Simulation summary

| Crystal | Case | Functional | Remark | Core-level Zr 3d5/2 binding energy (from the vacuum level of the adsorbate-free surface, calibrated to one measured line) [eV] |
|---|---|---|---|---|
| hydroxylated (001) surface of monoclinic ZrO<sub>2</sub> with 7.5 bridging OH groups per nm² | surface Zr atom (bonded to 6 O, and to O of the adsorbate; 1.1 Å below the adsorbate-free surface's top heavy atom) beside reacted acetic acid (split into C2H3O2 (on Zr) and H (on O)), coverage 0.93 per nm² | PBEsol ΔSCF on r²SCAN+rVV10 geometries | its lab check passed, but had no case like this; its calibration, in a metal, may not carry over; other products may be lower; less sure for a transition metal in a compound | 186.56 |